Calculated properties

monoclinic Ti₄Ni₄PtGeSi₂ in Pm, #6 was studied in DFT-PBEsol (remark: doubtful: it includes the strain energy of another functional's geometry), where its mixing enthalpy with respect to P21/m Ti₂Ni₂GeSi and P21/m Ti₂Ni₂PtSi equals 17.30 meV/atom.